Simulation summary

rev-vdW-DF2 gives SiC(ads) on Ir(111) a net Bader charge on the adsorbate of 0.07 e, a work function change on adsorption (one adsorbate per 1.03 nm²) of -0.20 eV and a highest harmonic wavenumber of the adsorbate of 680 cm-1.
r2SCAN+rVV10 gives EtOH adsorbed on β-Si3N4(0001) with 6.0 F and 6.0 NH per nm² (non-dissociative adsorption, θ = 0.67 nm⁻²) a net Bader charge on the adsorbate of 0.03 e and a vacuum level shift on adsorption of -0.39 eV.